First-principles data

amorphous HfO2 with 6.7 OH per nm², reaction O-H* + Hf(MeCp)2Me(OMe) → O-Hf(MeCp)2(OMe)* + CH4 (Hf(MeCp)2Me(OMe) = methoxo(methyl)bis(methylcyclopentadienyl)hafnium) at a full inhibitor layer of aniline (bound by aniline + OH* → C6H6N* + H2O; 4.2 per nm²), less one molecule per cell,, 1.19 nm² cell, gas at 10 Pa; transition-state theory on r2SCAN+rVV10 (remark: not checked against measurements; a surface atom is drawn up, over an unknown barrier; an unconfirmed saddle; one patch of a glass that a learned potential made; with estimated vibrations); log10 of the prefactor of the reaction from the adsorbed state in s⁻¹ (250 °C) 10.1; log10 of the rate constant of the reaction from the adsorbed state in s⁻¹ (250 °C) -12.9
amorphous In-Ga oxide (In:Ga = 1:1), O atom (bonded to 3 Ga; 2.50 Å from the defect) at an O vacancy holding two H (charge 0; as two H on metals; the missing O was bonded to 1 In and 2 Ga; nearest metals Ga at 1.8 Å, In at 2.1 Å, Ga at 2.9 Å, Ga at 3.0 Å and Ga at 3.3 Å); LAK on r2SCAN geometries (remark: such values missed their lab check; a learned potential made the glass; includes a lasting rearrangement of the glass); quadrupole coupling C_Q of ¹⁷O 4.45 MHz
the gas-phase reaction MoOF4 + HOSiH2OSiH2OH → MoO(OSiH2OSiH2OH)F3 + HF, second reactant: a molecular model of a pair of neighbouring silanols; surface modeled: silica; PW6B95-D3(BJ)//ωB97X-D3(BJ) (remark: not checked against measurements; the new group bends back onto the metal, which a surface may not allow); reaction enthalpy at 298 K -47.7 kJ/mol
baddeleyite (zirconium(IV) oxide), Si substituting for Zr (Si_Zr), total magnetic moment 0 μB for q = 0 and 1 μB for q = -1, metastable configuration at q = -1; DD-r2SCAN (remark: such values missed their lab check); relaxation energy (charge 0, from the geometry of charge -1) 0.95 eV; Huang Rhys factor (charge 0, from the geometry of charge -1) 21; effective phonon energy (charge 0, along the 0/-1 configuration coordinate) 38 meV; effective phonon energy (charge -1, along the 0/-1 configuration coordinate) 37 meV
bare Ru(0001), tricarbonyl(trimethylenemethane)ruthenium adsorbed on a full inhibitor layer of pentanenitrile (bound by BuCN → C5H8N* + ½ H2; 2.5 per nm²), 1.57 nm² cell, gas at 10 Pa; transition-state theory on optB88-vdW//r2SCAN+rVV10 (remark: not checked against measurements; with estimated vibrations); log10 of the equilibrium fractional coverage by the intact molecule, ignoring reactions (250 °C) -6.3
gaseous Mo(CH2CHCH2)4; PBE0-D3(BJ); dipole moment 0.00 D; HOMO energy -5.71 eV; theoretical HOMO-LUMO gap 5.50 eV; zero-point energy 758.0 kJ/mol; standard entropy at 298 K 459 J/(mol K)
amorphous In-Ga-Zn oxide (In:Ga:Zn = 3:2:1), Zn atom (neighbours O at 1.92, 1.94, 2.04 and 2.13 Å; nearest metal Ga at 3.02 Å), defect-free, quenched sample 2; r²SCAN (remark: not checked against measurements; a learned potential made the glass); initial-state Zn 1s binding-energy shift (relative to its element's mean in the defect-free film) 0.26 eV
(benzene)(1,3-cyclohexadiene)ruthenium adsorbed on bare W(110), non-dissociative adsorption, θ = 0.88 nm⁻²; rev-vdW-DF2 (remark: the same calculation in r2SCAN+rVV10 missed its lab check; partly dissociated, with a bond stretched by over 18%); adsorption energy (negative if bound) -3.29 eV
amorphous SiO2 with 4.1 OH per nm², reaction [C4H12NSi]* + Ru(acac)2(CO)2 → [C4H12NSi]Ru(acac)2(CO)* + CO (Ru(acac)2(CO)2 = bis(acetylacetonato)dicarbonylruthenium) at a full inhibitor layer of bis(dimethylamino)dimethylsilane (bound by SiMe2(NMe2)2 + H* → SiC4H12N* + C2H7N; 2.1 per nm²), less one molecule per cell,, 1.45 nm² cell, gas at 10 Pa; transition-state theory on HSE06-D3(BJ)//r2SCAN+rVV10 (remark: not checked against measurements; one patch of a glass that a learned potential made; the reference layer relaxed to a lower form; the slab has a lower form; with estimated vibrations); log10 of the rate constant of the reaction from the adsorbed state in s⁻¹ (250 °C) -11.7
clean RuAl(110) surface, surface Ru atom (bonded to 6 Al and 4 Ru, and to O of the adsorbate; 0.1 Å above the adsorbate-free surface's top heavy atom) beside intact adsorbed SOCl2, coverage = 1.00/nm2; r2SCAN ΔSCF on r2SCAN+rVV10 geometries (remark: its lab check passed, but had no case like this; partly dissociated, with a bond stretched by over 18%; at best metastable, as a reacted form is lower); core-level Ru 3d5/2 binding-energy shift (relative to the substrate's own line) 0.22 eV; initial-state part of the Ru 3d5/2 shift (relative to the substrate's own line) 0.34 eV; final-state (screening) part of the Ru 3d5/2 shift (relative to the substrate's own line) -0.12 eV
monoclinic (P21/c) ZrO2 with La on 3.12% of the cation sites, Ga on 3.12% of the cation sites and compensating vacancies on 1.56% of the O sites, stress-free, one quasi-random Zr30LaGaO63 cell; PBEsol; mean static permittivity (at fixed strain) 21.2; lowest principal static permittivity (at fixed strain) 17.9; middle principal static permittivity (at fixed strain) 22.2; highest principal static permittivity (at fixed strain) 23.6
gas-phase reaction GeHI3 → GeI3 + H; ωB97M(2)//PBE0-D3(BJ); bond dissociation enthalpy at 298 K 299.1 kJ/mol